First-principles data

Li4OsH6 (space group R-3c, no. 167), substitutional rhodium on the osmium site, 1 out of 4 by r2SCAN meta-GGA (remark: doubtful) -> net magnetic moment of the simulation cell (spin only) 0.407 μ_B, largest atomic spin magnetic moment 0.122 μ_B
AgZnTe2, (110) film, about 9 Å thick, with S for the outermost Te by SOGGA (remark: doubtful: the cells may differ in a second way, such as a distortion that only some of them made, so their differences needn't come from the stated change) -> work function Φ 5.26 eV